DFT results

tetragonal AgCa<sub>2</sub>Pd (#123), (110) slab by r²SCAN => work function Φ 2.8 eV
cubic As<sub>4</sub>Si<sub>3</sub> (#215) by r²SCAN => volume 22 Å³/atom
BaSr4O5 (R-3m) by r2SCAN+U => magnetization M 0.0 Bohr magnetons per atom
Sr2ZnAsN (P21/m) by r2SCAN+rVV10 => formation energy -1.0 eV/atom
orthorhombic MnS<sub>4</sub>Y<sub>2</sub> (#36) by r2SCAN+rVV10 => largest atom-resolved magnetic moment 4.32 Bohr magnetons, magnetization 0.00 T, energy by which FM order is favored over the best competing order -13 meV per magnetic atom
rhombohedral SSb<sub>2</sub>Se<sub>2</sub> (#166) by derived from HSE06, and from the study of doping limits (r2SCAN+rVV10, against HSE06's band edges) => energy difference between the n-type and p-type doping limits 0.70 eV
monoclinic O<sub>3</sub>TaTl (#12) by HSE => volume 17 Å³/atom
HfVAs (I4/mmm), (112) surface by r²SCAN (remark: on (112), next to Hf and V) => dissociative chemisorption energy of CH<sub>4</sub> with fragments on neighbouring sites at the r²SCAN level -1.87 eV
ScRh18Zn10B8 (P4/mbm) by r²SCAN => incompressibility 209 GPa
monoclinic MoNb<sub>5</sub> (#12) by r²SCAN => incompressibility 187 GPa
orthorhombic Al<sub>4</sub>Rh<sub>2</sub>Sc<sub>5</sub> (#55), (041) slab by r²SCAN => work function Φ 3.7 eV
SrIr2In5 (Immm) by r²SCAN => formation energy -0.4 eV/atom